Task: estimate the PBEsol result for ScInSe2 (P63/mmc, hexagonal) ((0001)-plane biaxial strain: +1%).
Answer: energy relative to the unstrained cell 1.307 meV/atom and mean in-plane stress, positive in tension 0.853 GPa